AlInSSe2 (Cc) by HSE06 -> theoretical band gap 2.45 eV
Au4Se4BrCl3 (P1) by PET-OMAD-S+D3(BJ) (machine-learned potential) -> incompressibility 27 GPa
Ba2HgO3 (No. 166) by PET-OMat-S+D3(BJ) (machine-learned potential) -> frequency of the lowest Γ-point optical mode (negative values denote imaginary frequencies) 48.46 cm^-1
Cs4TlCl5 (No. 79), uniaxial [100] strain of -1.2% by PBEsol -> theoretical smallest valence-to-conduction band gap at the same k-point 4.184 eV
Fr4ZnSb2 (R-3m) by HSE06 -> ρ 5.068 g/cc, ⟨dNN⟩ 3.346 Å, lattice parameter along the a axis 6.656 Å, lattice constant c 30.77 Å, average Sb-site bond length (first coordination sphere) 2.502 Å
PtGaSi (No. 216) by r2SCAN+rVV10 -> volume 16.5 Å³/atom
CaS (P63/mmc), -1% uniaxial strain along [11-20] by BEEF-vdW -> E(ε) − E(0) 0.715 meV/atom, tension-positive uniaxial stress -0.883 GPa
Ga2AlN2Sb (No. 8) by PET-OMat-S (machine-learned potential) -> volume 15.8 Å³/atom